formula	symmetry	method	electron mass parallel to the a-axis [m_0]	electron mass parallel to the c-axis [m_0]
Np(PO₄)F₂	Pmmn, #59	r2SCAN+rVV10	8.9	43